Relaxed structures from a DFT study of W on Ga's site in GaAs (F-43m)

They can include metastable forms and reference structures, such as a clean host or a free molecule. Learned potentials proposed many of the starting structures, and made any amorphous part.

A periodic cell (As128Ga127W, net moment 1 μB), relaxed in HSE06:
256
Lattice="-11.3671 11.3671 11.3671 11.3671 -11.3671 11.3671 11.3671 11.3671 -11.3671" pbc="T T T"
Ga 11.367 8.519 -8.513
Ga 8.517 11.368 -8.512
As 7.103 7.104 -7.103
As 12.788 7.1 -7.093
As 9.943 9.944 -7.097
As 7.099 12.789 -7.093
Ga 5.682 5.683 -5.683
Ga 11.364 5.68 -5.677
Ga 8.523 8.524 -5.68
Ga 5.679 11.365 -5.677
As 7.102 4.262 -4.262
As 12.787 4.261 -4.259
As 4.261 7.103 -4.262
As 9.943 7.103 -4.259
As 7.102 9.945 -4.259
As 4.259 12.788 -4.259
Ga 11.366 2.84 -2.84
Ga 17.048 2.842 -2.843
Ga 8.523 5.682 -2.84
Ga 14.207 5.683 -2.84
Ga 5.68 8.524 -2.84
Ga 11.365 8.525 -2.84
Ga 2.839 11.367 -2.84
Ga 8.523 11.367 -2.84
Ga 5.682 14.209 -2.84
As 1.416 1.417 -1.412
As 7.103 1.42 -1.421
As 12.788 1.42 -1.42
As 4.26 4.261 -1.423
As 9.945 4.261 -1.42
As 15.628 4.262 -1.42
As 7.102 7.103 -1.42
As 12.787 7.104 -1.42
As 4.26 9.946 -1.42
As 9.944 9.945 -1.42
As 1.419 12.789 -1.42
As 7.103 12.788 -1.42
As 4.261 15.63 -1.42
W -0.002 0 0
Ga 5.682 0 0
Ga 11.366 0 0
Ga 17.05 0 0
Ga 8.523 2.841 0
Ga 14.209 2.841 0.001
Ga 2.85 2.851 0.018
Ga -0.001 5.683 0
Ga 5.681 5.682 0.002
Ga 11.366 5.682 0
Ga 2.84 8.524 0
Ga 8.523 8.524 0.001
Ga -0.001 11.367 0
Ga 5.681 11.367 0
Ga 2.84 14.21 0.001
Ga -0.001 17.051 0
As 7.103 -1.42 1.422
As 12.788 -1.42 1.421
As 18.467 -1.419 1.427
As 4.265 1.419 1.427
As 9.944 1.42 1.421
As 15.629 1.42 1.422
As 1.417 4.266 1.427
As 7.103 4.262 1.421
As 12.787 4.261 1.421
As -1.421 7.104 1.422
As 4.261 7.104 1.421
As 9.945 7.104 1.42
As 1.419 9.945 1.421
As 7.103 9.946 1.42
As -1.421 12.789 1.421
As 4.26 12.788 1.421
As 1.419 15.63 1.422
As -1.42 18.468 1.427
Ga 5.681 -2.838 2.844
Ga 11.366 -2.84 2.84
Ga 17.048 -2.842 2.844
Ga 8.524 0.001 2.843
Ga 14.208 -0.001 2.843
Ga 5.684 2.842 2.844
Ga 11.366 2.84 2.84
Ga 17.05 2.838 2.844
Ga -2.84 5.683 2.844
Ga 2.841 5.685 2.844
Ga 8.524 5.683 2.84
Ga 14.209 5.681 2.84
Ga -0.001 8.525 2.843
Ga 5.682 8.525 2.84
Ga 11.366 8.525 2.841
Ga -2.841 11.367 2.841
Ga 2.839 11.367 2.841
Ga 8.523 11.367 2.841
Ga -0.002 14.209 2.843
Ga 5.68 14.21 2.841
Ga -2.844 17.049 2.844
Ga 2.837 17.052 2.844
Ga 2.847 -0.001 2.855
Ga -0.002 2.848 2.855
As 7.102 -4.262 4.263
As 12.787 -4.261 4.26
As 4.266 -1.422 4.274
As 9.945 -1.42 4.263
As 15.628 -1.421 4.265
As 1.422 1.423 4.27
As 7.104 1.421 4.265
As 12.787 1.42 4.263
As -1.423 4.267 4.274
As 4.262 4.263 4.264
As 9.945 4.26 4.26
As 15.63 4.262 4.263
As -4.263 7.103 4.263
As 1.42 7.105 4.265
As 7.102 7.103 4.26
As 12.788 7.103 4.26
As -1.422 9.946 4.263
As 4.259 9.946 4.26
As 9.945 9.947 4.26
As -4.262 12.788 4.26
As 1.419 12.788 4.263
As 7.102 12.79 4.26
As -1.423 15.629 4.265
As 4.261 15.631 4.263
Ga 5.682 -5.683 5.684
Ga 11.364 -5.68 5.678
Ga 2.841 -2.842 5.691
Ga 8.524 -2.841 5.683
Ga 14.207 -2.842 5.685
Ga -0.001 0 5.686
Ga 5.686 0.002 5.69
Ga 11.366 0 5.684
Ga -2.843 2.842 5.691
Ga 2.842 2.843 5.687
Ga 8.525 2.842 5.685
Ga 14.208 2.841 5.683
Ga -5.684 5.683 5.684
Ga 0.001 5.687 5.69
Ga 5.683 5.684 5.684
Ga 11.368 5.68 5.678
Ga -2.842 8.525 5.683
Ga 2.841 8.526 5.685
Ga 8.523 8.525 5.677
Ga -0.001 11.367 5.684
Ga 5.679 11.369 5.678
Ga -2.844 14.208 5.685
Ga 2.84 14.209 5.683
As 7.103 -7.104 7.104
As 4.263 -4.264 7.108
As 9.945 -4.262 7.103
As 1.419 -1.421 7.108
As 7.105 -1.421 7.108
As 12.786 -1.421 7.105
As -1.422 1.42 7.108
As 4.263 1.422 7.108
As 9.946 1.421 7.105
As -4.265 4.264 7.108
As 1.421 4.264 7.108
As 7.104 4.264 7.105
As 12.787 4.262 7.102
As -7.105 7.104 7.104
As -1.422 7.107 7.108
As 4.263 7.105 7.105
As 9.944 7.1 7.094
As -4.263 9.946 7.103
As 1.42 9.947 7.105
As 7.099 9.945 7.094
As -1.422 12.787 7.105
As 4.26 12.788 7.103
Ga 8.524 -5.682 8.524
Ga 14.204 -5.684 8.524
Ga 5.683 -2.842 8.527
Ga 11.365 -2.842 8.525
Ga 2.841 0 8.527
Ga 8.526 0 8.527
Ga -0.001 2.842 8.527
Ga 5.684 2.843 8.527
Ga 11.366 2.842 8.525
Ga -2.843 5.684 8.528
Ga 2.842 5.685 8.527
Ga 8.527 5.684 8.524
Ga 14.208 5.682 8.524
Ga -5.683 8.525 8.524
Ga -0.001 8.527 8.527
Ga 5.683 8.529 8.524
Ga 11.365 8.518 8.513
Ga -2.843 11.367 8.525
Ga 2.841 11.368 8.525
Ga 8.517 11.366 8.513
Ga -5.686 14.206 8.524
As 9.947 -7.101 9.941
As 7.104 -4.263 9.947
As 12.786 -4.263 9.946
As 4.262 -1.421 9.947
As 9.946 -1.422 9.947
As 1.42 1.421 9.948
As 7.105 1.421 9.947
As -1.422 4.263 9.947
As 4.263 4.264 9.947
As 9.946 4.263 9.946
As -4.264 7.105 9.947
As 1.42 7.106 9.947
As 7.105 7.106 9.944
As 12.785 7.101 9.941
As -7.102 9.948 9.941
As -1.423 9.947 9.947
As 4.262 9.947 9.946
As 7.099 12.786 9.941
As 9.948 9.949 9.955
Ga 8.515 -8.516 11.35
Ga -8.517 8.516 11.35
Ga 5.684 -5.685 11.366
Ga 2.841 -2.843 11.367
Ga 8.525 -2.843 11.368
Ga -0.001 0 11.368
Ga 5.683 0 11.368
Ga -2.844 2.843 11.367
Ga 2.841 2.843 11.368
Ga 8.525 2.843 11.367
Ga -5.686 5.685 11.366
Ga -0.001 5.685 11.367
Ga 5.684 5.685 11.369
Ga -2.844 8.526 11.368
Ga 2.842 8.526 11.367
Ga 8.515 8.516 11.385
As 9.948 -9.95 12.78
As 7.105 -7.106 12.791
As 4.263 -4.264 12.788
As 1.42 -1.422 12.788
As 7.105 -1.421 12.788
As -1.423 1.421 12.787
As 4.262 1.421 12.788
As -4.266 4.264 12.788
As 1.419 4.263 12.788
As 7.104 4.262 12.788
As -7.107 7.106 12.791
As -1.422 7.106 12.788
As 4.261 7.105 12.788
As -9.951 9.95 12.779
Ga 5.684 -2.843 14.208
Ga 2.841 -0.001 14.208
Ga -0.002 2.842 14.208
Ga 5.683 2.841 14.208
Ga -2.844 5.685 14.208
Ga 2.84 5.684 14.208
As 4.263 -1.423 15.627
As 1.419 1.42 15.627
As -1.424 4.264 15.627
As 4.263 4.264 15.627
Ga 2.842 -2.843 17.048
Ga -0.001 0 17.049
Ga 5.686 -0.002 17.045
Ga -2.845 2.843 17.048
Ga 2.841 2.842 17.044
As 1.422 -1.423 18.465
As -1.424 1.423 18.465
As 4.266 1.422 18.461
As 1.421 4.267 18.461
Ga 2.847 0.001 19.881
Ga 0 2.849 19.88

A periodic cell (As128Ga127W, charge -1), relaxed in HSE06:
256
Lattice="-11.3671 11.3671 11.3671 11.3671 -11.3671 11.3671 11.3671 11.3671 -11.3671" pbc="T T T"
Ga 11.381 8.526 -8.526
Ga 8.526 11.382 -8.526
As 7.106 7.106 -7.106
As 12.788 7.097 -7.096
As 9.945 9.945 -7.106
As 7.096 12.789 -7.096
Ga 5.686 5.687 -5.687
Ga 11.369 5.68 -5.68
Ga 8.53 8.53 -5.689
Ga 5.679 11.369 -5.68
As 7.106 4.264 -4.264
As 12.788 4.259 -4.259
As 4.264 7.106 -4.264
As 9.946 7.104 -4.263
As 7.104 9.946 -4.263
As 4.258 12.788 -4.259
Ga 5.683 2.844 -2.844
Ga 11.368 2.839 -2.839
Ga 17.056 2.837 -2.837
Ga 2.844 5.683 -2.844
Ga 8.527 5.685 -2.843
Ga 14.21 5.682 -2.84
Ga 5.684 8.527 -2.843
Ga 11.368 8.526 -2.845
Ga 2.839 11.368 -2.839
Ga 8.525 11.368 -2.845
Ga 5.682 14.21 -2.84
Ga 2.836 17.056 -2.837
As 1.403 1.404 -1.404
As 7.101 1.42 -1.42
As 12.79 1.419 -1.419
As 18.473 1.422 -1.422
As 4.27 4.27 -1.421
As 9.946 4.262 -1.42
As 15.63 4.263 -1.421
As 1.42 7.101 -1.42
As 7.108 7.108 -1.421
As 12.787 7.105 -1.421
As 4.261 9.946 -1.42
As 9.947 9.948 -1.423
As 1.419 12.79 -1.419
As 7.105 12.787 -1.421
As 4.262 15.631 -1.421
As 1.422 18.474 -1.422
W 0 0 0.001
Ga 5.673 0 0
Ga 11.367 0 0
Ga 17.061 0 0
Ga 2.84 2.841 -0.014
Ga 8.522 2.841 -0.001
Ga 14.212 2.841 0.002
Ga 0 5.673 0
Ga 5.687 5.687 -0.002
Ga 11.367 5.683 0
Ga 2.841 8.522 -0.001
Ga 8.528 8.528 -0.001
Ga 0 11.367 0
Ga 5.683 11.367 0
Ga 2.841 14.212 0.002
Ga 0 17.061 0
As 1.404 -1.404 1.404
As 7.101 -1.421 1.421
As 12.79 -1.419 1.419
As 18.473 -1.422 1.422
As -1.405 1.404 1.404
As 4.26 1.422 1.422
As 9.944 1.419 1.419
As 15.633 1.42 1.421
As 1.422 4.26 1.422
As 7.103 4.262 1.421
As 12.788 4.262 1.42
As -1.421 7.101 1.421
As 4.262 7.104 1.421
As 9.946 7.105 1.421
As 1.419 9.944 1.419
As 7.105 9.947 1.421
As -1.42 12.79 1.42
As 4.262 12.788 1.42
As 1.42 15.633 1.421
As -1.423 18.474 1.422
Ga 5.683 -2.844 2.844
Ga 11.368 -2.839 2.839
Ga 17.056 -2.837 2.837
Ga 2.84 -0.015 2.841
Ga 8.522 -0.002 2.841
Ga 14.212 0.001 2.841
Ga -0.015 2.841 2.841
Ga 5.678 2.837 2.837
Ga 11.366 2.839 2.839
Ga 17.051 2.844 2.844
Ga -2.845 5.683 2.844
Ga 2.836 5.678 2.837
Ga 8.524 5.682 2.84
Ga 14.207 5.685 2.843
Ga -0.002 8.522 2.841
Ga 5.682 8.524 2.84
Ga 11.365 8.526 2.845
Ga -2.839 11.368 2.839
Ga 2.839 11.366 2.839
Ga 8.526 11.366 2.845
Ga 0.001 14.212 2.841
Ga 5.684 14.207 2.843
Ga -2.837 17.056 2.837
Ga 2.844 17.051 2.844
As 7.106 -4.264 4.264
As 12.788 -4.259 4.259
As 4.27 -1.422 4.271
As 9.946 -1.42 4.262
As 15.63 -1.421 4.263
As 1.422 1.422 4.261
As 7.103 1.421 4.263
As 12.788 1.42 4.262
As -1.422 4.271 4.271
As 4.26 4.26 4.261
As 9.946 4.259 4.259
As 15.628 4.264 4.264
As -4.265 7.106 4.264
As 1.421 7.104 4.263
As 7.103 7.103 4.261
As 12.788 7.104 4.264
As -1.421 9.946 4.262
As 4.259 9.946 4.259
As 9.946 9.947 4.266
As -4.259 12.788 4.259
As 1.42 12.788 4.262
As 7.104 12.788 4.263
As -1.421 15.631 4.263
As 4.264 15.628 4.264
Ga 5.687 -5.687 5.687
Ga 11.369 -5.68 5.68
Ga 2.844 -2.844 5.683
Ga 8.527 -2.843 5.685
Ga 14.21 -2.84 5.683
Ga 0 0 5.673
Ga 5.687 -0.002 5.687
Ga 11.367 0 5.684
Ga -2.845 2.844 5.683
Ga 2.836 2.837 5.678
Ga 8.524 2.84 5.682
Ga 14.207 2.843 5.685
Ga -5.687 5.687 5.687
Ga -0.003 5.687 5.687
Ga 5.68 5.68 5.68
Ga 11.364 5.68 5.68
Ga -2.843 8.527 5.685
Ga 2.84 8.524 5.682
Ga 8.523 8.523 5.684
Ga -5.68 11.37 5.68
Ga 0 11.367 5.684
Ga 5.68 11.365 5.68
Ga -2.84 14.21 5.682
Ga 2.843 14.207 5.685
As 7.106 -7.107 7.107
As 12.788 -7.097 7.097
As 4.264 -4.264 7.106
As 9.946 -4.263 7.105
As 1.42 -1.421 7.101
As 7.108 -1.421 7.108
As 12.787 -1.421 7.105
As -1.421 1.42 7.101
As 4.262 1.421 7.104
As 9.946 1.421 7.105
As -4.265 4.264 7.106
As 1.421 4.263 7.104
As 7.103 4.261 7.103
As 12.788 4.263 7.105
As -7.107 7.107 7.107
As -1.421 7.108 7.108
As 4.261 7.103 7.103
As 9.945 7.097 7.097
As -4.264 9.946 7.104
As 1.421 9.947 7.105
As 7.096 9.945 7.097
As -7.097 12.789 7.097
As -1.421 12.787 7.105
As 4.263 12.788 7.104
Ga 11.381 -8.526 8.526
Ga 8.53 -5.689 8.53
Ga 5.684 -2.843 8.527
Ga 11.368 -2.845 8.526
Ga 2.841 -0.001 8.522
Ga 8.528 -0.001 8.528
Ga -0.002 2.841 8.522
Ga 5.682 2.84 8.524
Ga 11.365 2.845 8.526
Ga -2.843 5.685 8.527
Ga 2.84 5.682 8.524
Ga 8.523 5.684 8.523
Ga -5.689 8.53 8.53
Ga -0.001 8.528 8.528
Ga 5.684 8.523 8.523
Ga 11.352 8.526 8.526
Ga -8.527 11.382 8.527
Ga -2.845 11.369 8.526
Ga 2.845 11.366 8.526
Ga 8.526 11.352 8.526
As 9.945 -7.107 9.945
As 7.104 -4.263 9.946
As 4.262 -1.42 9.946
As 9.947 -1.423 9.948
As 1.419 1.419 9.944
As 7.105 1.421 9.947
As -1.421 4.262 9.946
As 4.259 4.259 9.946
As 9.946 4.266 9.947
As -4.264 7.104 9.946
As 1.421 7.105 9.947
As 7.096 7.097 9.946
As -7.107 9.945 9.945
As -1.423 9.948 9.948
As 4.266 9.947 9.947
As 9.963 9.963 9.964
Ga 8.526 -8.526 11.382
Ga 5.68 -5.68 11.37
Ga 2.839 -2.839 11.368
Ga 8.526 -2.845 11.369
Ga 0 0 11.367
Ga 5.683 0 11.367
Ga -2.839 2.839 11.368
Ga 2.839 2.839 11.366
Ga 8.526 2.845 11.366
Ga -5.68 5.68 11.37
Ga 0 5.684 11.367
Ga 5.68 5.68 11.365
Ga -8.526 8.526 11.382
Ga -2.845 8.526 11.369
Ga 2.845 8.526 11.366
Ga 8.526 8.526 11.353
As 7.096 -7.097 12.789
As 4.258 -4.259 12.788
As 1.419 -1.419 12.79
As 7.105 -1.421 12.787
As -1.42 1.419 12.79
As 4.262 1.42 12.788
As -4.259 4.259 12.788
As 1.42 4.262 12.788
As 7.104 4.263 12.788
As -7.097 7.096 12.789
As -1.421 7.105 12.787
As 4.263 7.104 12.788
Ga 5.682 -2.84 14.21
Ga 2.841 0.002 14.212
Ga 0.001 2.841 14.212
Ga 5.684 2.843 14.207
Ga -2.84 5.682 14.21
Ga 2.843 5.685 14.207
As 4.262 -1.421 15.631
As 1.42 1.42 15.633
As -1.421 4.263 15.631
As 4.264 4.264 15.628
Ga 2.836 -2.837 17.056
Ga 0 0 17.061
Ga -2.837 2.837 17.056
Ga 2.844 2.844 17.051
As 1.422 -1.422 18.474
As -1.423 1.422 18.474

A periodic cell (As128Ga127W, charge +1, net moment 2 μB), relaxed in DD-r2SCAN (8.6% exact exchange):
256
Lattice="-11.3151 11.3151 11.3151 11.3151 -11.3151 11.3151 11.3151 11.3151 -11.3151" pbc="T T T"
Ga 11.288 8.463 -8.463
Ga 8.463 11.288 -8.463
As 7.068 7.069 -7.069
As 12.732 7.069 -7.069
As 9.898 9.898 -7.058
As 7.068 12.733 -7.069
Ga 5.653 5.654 -5.654
Ga 11.308 5.655 -5.654
Ga 5.654 11.309 -5.654
Ga 8.478 8.478 -5.647
As 7.07 4.242 -4.242
As 12.728 4.244 -4.244
As 4.241 7.071 -4.242
As 9.899 7.07 -4.239
As 7.069 9.9 -4.239
As 4.244 12.729 -4.244
Ga 5.662 2.826 -2.826
Ga 11.313 2.829 -2.829
Ga 16.962 2.837 -2.837
Ga 2.826 5.662 -2.826
Ga 8.484 5.654 -2.825
Ga 14.14 5.661 -2.83
Ga 5.654 8.485 -2.825
Ga 11.313 8.485 -2.825
Ga 2.829 11.314 -2.829
Ga 8.485 11.313 -2.825
Ga 5.66 14.14 -2.83
Ga 2.836 16.962 -2.837
As 1.419 1.419 -1.419
As 7.076 1.414 -1.414
As 12.728 1.415 -1.415
As 18.373 1.417 -1.417
As 4.245 4.246 -1.417
As 9.901 4.243 -1.414
As 15.554 4.245 -1.415
As 1.414 7.077 -1.414
As 7.07 7.071 -1.414
As 12.728 7.072 -1.413
As 4.242 9.901 -1.414
As 9.899 9.9 -1.413
As 1.414 12.728 -1.415
As 7.072 12.729 -1.413
As 4.245 15.554 -1.415
As 1.416 18.373 -1.417
W -0.001 0 0
Ga 5.669 0 0
Ga 11.315 0 0
Ga 16.96 0 0
Ga 8.489 2.83 0.002
Ga 14.14 2.83 -0.001
Ga 2.851 2.852 0.027
Ga -0.001 5.67 0
Ga 5.66 5.661 0.007
Ga 11.315 5.658 0
Ga 2.829 8.49 0.002
Ga 8.485 8.486 0.001
Ga -0.001 11.315 0
Ga 5.657 11.315 0
Ga 2.829 14.14 -0.001
Ga -0.001 16.96 0
As 1.419 -1.419 1.419
As 7.076 -1.414 1.415
As 12.728 -1.415 1.415
As 18.373 -1.417 1.417
As -1.42 1.419 1.419
As 4.256 1.417 1.417
As 9.901 1.415 1.415
As 15.553 1.414 1.415
As 7.075 4.245 1.416
As 12.728 4.243 1.414
As 1.416 4.257 1.417
As -1.415 7.077 1.415
As 4.245 7.076 1.416
As 9.901 7.072 1.414
As 1.414 9.902 1.415
As 7.072 9.901 1.414
As -1.416 12.728 1.415
As 4.242 12.729 1.414
As 1.414 15.553 1.415
As -1.417 18.373 1.417
Ga 5.662 -2.826 2.826
Ga 11.313 -2.829 2.829
Ga 16.962 -2.837 2.837
Ga 8.489 0.002 2.83
Ga 14.14 -0.002 2.83
Ga 5.667 2.837 2.837
Ga 11.316 2.829 2.829
Ga 16.967 2.826 2.826
Ga -2.827 5.662 2.826
Ga 2.836 5.668 2.837
Ga 8.489 5.661 2.831
Ga 14.145 5.655 2.825
Ga 0.001 8.49 2.83
Ga 5.66 8.49 2.831
Ga 11.316 8.485 2.825
Ga -2.83 11.314 2.829
Ga 2.829 11.316 2.829
Ga 8.485 11.317 2.825
Ga -0.002 14.14 2.83
Ga 5.654 14.145 2.826
Ga -2.837 16.962 2.837
Ga 2.826 16.968 2.826
Ga 2.851 0.027 2.852
Ga 0.026 2.852 2.852
As 7.07 -4.242 4.242
As 12.728 -4.244 4.244
As 4.245 -1.417 4.246
As 9.901 -1.414 4.243
As 15.554 -1.415 4.245
As 7.075 1.416 4.245
As 12.728 1.414 4.243
As -1.418 4.246 4.246
As 4.246 4.246 4.246
As 9.901 4.244 4.244
As 15.559 4.242 4.242
As -4.242 7.071 4.242
As 1.415 7.076 4.245
As 7.073 7.073 4.244
As 12.73 7.07 4.239
As -1.414 9.902 4.243
As 4.244 9.901 4.244
As 9.9 9.901 4.239
As -4.245 12.729 4.244
As 1.413 12.729 4.243
As 7.069 12.731 4.239
As -1.416 15.554 4.245
As 4.241 15.559 4.242
As 1.416 1.417 4.257
Ga 5.653 -5.654 5.654
Ga 11.308 -5.654 5.655
Ga 2.826 -2.826 5.662
Ga 8.484 -2.825 5.655
Ga 14.14 -2.83 5.661
Ga -0.001 0 5.67
Ga 5.66 0.007 5.661
Ga 11.315 0 5.658
Ga -2.827 2.826 5.662
Ga 2.836 2.837 5.668
Ga 8.489 2.83 5.661
Ga 14.145 2.825 5.655
Ga -5.655 5.654 5.654
Ga 0.006 5.661 5.661
Ga 5.661 5.661 5.661
Ga 11.321 5.655 5.655
Ga -2.826 8.485 5.655
Ga 2.83 8.49 5.661
Ga 8.488 8.489 5.653
Ga -5.655 11.309 5.655
Ga -0.001 11.315 5.658
Ga 5.654 11.322 5.655
Ga -2.831 14.14 5.661
Ga 2.825 14.145 5.655
As 7.068 -7.069 7.069
As 12.732 -7.069 7.069
As 4.241 -4.242 7.071
As 9.899 -4.239 7.07
As 1.414 -1.414 7.077
As 7.07 -1.414 7.071
As 12.728 -1.414 7.072
As -1.415 1.414 7.077
As 4.245 1.415 7.076
As 9.901 1.414 7.072
As -4.242 4.242 7.071
As 1.415 4.245 7.076
As 7.073 4.244 7.073
As 12.73 4.239 7.07
As -7.069 7.069 7.069
As -1.414 7.071 7.071
As 4.244 7.073 7.073
As 9.897 7.069 7.069
As -4.24 9.9 7.07
As 1.413 9.901 7.072
As 7.069 9.898 7.069
As -7.07 12.733 7.069
As -1.414 12.729 7.072
As 4.239 12.731 7.07
Ga 11.288 -8.463 8.464
Ga 8.478 -5.647 8.478
Ga 5.654 -2.825 8.485
Ga 11.313 -2.825 8.486
Ga 2.829 0.002 8.49
Ga 8.485 0.001 8.486
Ga 0.001 2.83 8.49
Ga 5.66 2.83 8.49
Ga 11.316 2.825 8.485
Ga -2.826 5.655 8.485
Ga 2.83 5.661 8.49
Ga 8.488 5.653 8.489
Ga -5.648 8.478 8.478
Ga 0.001 8.486 8.486
Ga 5.652 8.489 8.489
Ga 11.341 8.463 8.464
Ga -8.464 11.288 8.464
Ga -2.826 11.313 8.485
Ga 2.825 11.317 8.485
Ga 8.463 11.342 8.464
As 9.898 -7.058 9.898
As 7.069 -4.239 9.9
As 4.242 -1.414 9.902
As 9.899 -1.413 9.9
As 1.414 1.415 9.902
As 7.072 1.414 9.901
As -1.414 4.243 9.902
As 4.244 4.244 9.901
As 9.9 4.238 9.901
As -4.24 7.07 9.9
As 1.413 7.072 9.901
As 7.069 7.069 9.898
As -7.059 9.898 9.899
As -1.414 9.9 9.9
As 4.238 9.901 9.901
As 9.895 9.896 9.896
Ga 8.463 -8.463 11.288
Ga 5.654 -5.654 11.309
Ga 2.829 -2.829 11.314
Ga 8.485 -2.825 11.314
Ga -0.001 0 11.315
Ga 5.657 0 11.315
Ga -2.83 2.829 11.314
Ga 2.829 2.829 11.317
Ga 8.485 2.825 11.317
Ga -5.655 5.655 11.309
Ga -0.001 5.658 11.315
Ga 5.654 5.655 11.322
Ga -8.464 8.463 11.288
Ga -2.826 8.485 11.314
Ga 2.825 8.485 11.317
Ga 8.463 8.463 11.342
As 7.069 -7.069 12.733
As 4.244 -4.244 12.729
As 1.414 -1.415 12.728
As 7.072 -1.414 12.729
As -1.416 1.415 12.728
As 4.242 1.414 12.729
As -4.245 4.244 12.729
As 1.413 4.243 12.729
As 7.069 4.239 12.731
As -7.07 7.069 12.733
As -1.414 7.072 12.729
As 4.239 7.07 12.731
Ga 5.66 -2.83 14.141
Ga 2.829 -0.002 14.14
Ga -0.002 2.83 14.14
Ga 5.654 2.825 14.146
Ga -2.831 5.661 14.141
Ga 2.825 5.655 14.146
As 4.245 -1.415 15.554
As 1.414 1.414 15.554
As -1.416 4.245 15.554
As 4.241 4.242 15.559
Ga 2.836 -2.837 16.962
Ga -0.001 0 16.961
Ga -2.837 2.837 16.962
Ga 2.826 2.826 16.968
As 1.416 -1.417 18.374
As -1.417 1.417 18.374
